| Crystal | Space group | Case | Theory | Remark | Result |
|---|---|---|---|---|---|
| low quartz (SiO₂) | - | F_O–N_O pair | r2SCAN | F_O–N_O(+1) is lower with its parts further apart | binding energy ((F_O–N_O)• from F_O• + N_O×, isolated defects minus complex) 0.09 eV |
| 2H-MoS₂ | #194 | Nb_Mo–Hᵢ pair | HSE06 | - | binding energy ((Nb_Mo–Hᵢ)× from Nb_Mo′ + Hᵢ•, isolated defects minus complex) 0.51 eV |
| rhombohedral perovskite LaAlO₃ | - | Ca_La–Va_O pair | r2SCAN | a level of Ca_La–v_O may be missing | binding energy ((Ca_La–Va_O)• from Ca_La′ + Va_O••, isolated defects minus complex) 0.42 eV; binding energy ((Ca_La–Va_O)× from Ca_La′ + Va_O•, isolated defects minus complex) 0.14 eV; binding energy ((Ca_La–Va_O)′ from Ca_La′ + Va_O×, isolated defects minus complex) -0.09 eV |
| monoclinic HfO2 | P21/c | Nb on Hf's site next to interstitial O | PBE0 | the host may rearrange around Nb_Hf–O_i(-3) | binding energy ((Nb_Hf–Oᵢ)′′′ from Nb_Hf′ + Oᵢ′′, isolated defects minus complex) -0.07 eV |
| alpha-quartz GeO2 | P3121 | P on Ge's site next to Y on Ge's site | r2SCAN | Y_Ge can rearrange into a lower defect | binding energy ((P_Ge–Y_Ge)• from P_Ge• + Y_Ge×, isolated defects minus complex) 0.82 eV; binding energy ((P_Ge–Y_Ge)× from P_Ge• + Y_Ge′, isolated defects minus complex) 1.32 eV |